Computed values

Compound  System  Functional  Remark  Result
gas-phase reaction GaMe2(NEtMe) → GaMe(NEtMe) + Me  -  a collision-limit estimate on ωB97M-V//PBE0-D3(BJ)  not checked against measurements  log10 of an upper bound on the high-pressure rate constant in s⁻¹ (200 °C) -17.8; log10 of an upper bound on the high-pressure rate constant in s⁻¹ (300 °C) -11.5; log10 of an upper bound on the high-pressure rate constant in s⁻¹ (400 °C) -7.1
In-Zn-O in the amorphous phase (In:Zn at. ratio 2:1)  O atom (bonded to 3 In and 1 Zn; to 3 In without the defect; 3.42 Å from the defect) at an O vacancy (charge +2; the missing O was bonded to 3 In and 1 Zn; nearest metals Zn at 1.9 Å, In at 2.3 Å, In at 2.6 Å, In at 2.7 Å and In at 3.2 Å)  LAK on r2SCAN geometries  such values missed their lab check; a learned potential made the glass  quadrupole coupling C_Q of ¹⁷O 3.64 MHz